First-principles data

crystal; symmetry; system; functional; remark; result
HfO2; Pca21; vacancy of O, on the O site with 4 Hf neighbours at a mean 2.18 Å, net spin 0 μB at charge 0 and 1 μB at charge -1; HSE06 hybrid DFT; -; "charge-state transition level (1−/0) referenced to the VBM 5.34 eV; charge-state transition level (1−/0) under the CBM 0.75 eV"
initially bare Ru(0001), after adsorbing 5.3 S per nm²; -; removal of one surface atom as Ru(g), 0.76 nm² cell; r²SCAN+rVV10; "not checked against measurements; an upper bound"; removal energy of the most easily removed site found, with surface species providing any ligands 8.62 eV